Simulation summary

An In atom (bonded to 4 O; 3.17 Å from the defect) at an O vacancy holding one H (charge -1; as H on metal; the missing O was bonded to 1 In, 2 Ga and 1 Zn; nearest metals Zn at 1.6 Å, In at 2.0 Å, Ga at 2.3 Å, In at 3.2 Å and Ga at 3.4 Å) in low-density a-InGaZnO4 (ρ = 5.24 g/cm³) was studied in LAK on r²SCAN geometries (remark: such values missed their lab check, which had only other elements; a learned potential made the glass; it may ionize in a larger cell; metals trap two of the electrons, and in HSE06 such forms are almost never as stable as charge +1), where its QCC C_Q for In-115 equals 238 MHz.